compound, system, method, remark, energy of mixing from Pt2SSe3 and Sn2SSe3 as such sheets [meV/atom]
Sn3PtS2Se6, sheet, r²SCAN, -, -8.288
SnPtSSe₃, 2D form, DFT-LDA, doubtful: it includes the strain energy of another functional's geometry, -14.13